Computed values

Crystal, Space group, Theory, Result
monoclinic La₂PaPuN₆, "P2₁/c, monoclinic", r2SCAN meta-GGA, maximum integrated spin magnetization within an atomic sphere 1.34 μ_B; energy of the most stable non-altermagnetic spin configuration with respect to the most stable altermagnetic one -4.2 meV per magnetic atom
monoclinic YMgRu, "P2₁/c, monoclinic", r2SCAN meta-GGA, DOS at E_F 0.68 per eV per atom
hexagonal Ti₄InC₂Bi, "P6̄m2, hexagonal", r2SCAN meta-GGA, reflectivity at 450 nm 41 %; reflectivity at 550 nm 52 %; reflectivity at 633 nm 55 %; reflectivity at 650 nm 56 %
orthorhombic ZnMn₂F₆, "Pnnm, orthorhombic", r2SCAN+U, electron DOS mass m_de 0.53 mₑ; effective density of states at the conduction band edge at 300 K 9.7e+18 cm⁻³; CB1–CB2 separation within the CBM spin channel 1.85 eV; hole effective mass m_p* 17 mₑ; hole DOS mass m_dh 13 mₑ; effective density of states in the valence band at 300 K 1.2e+21 cm⁻³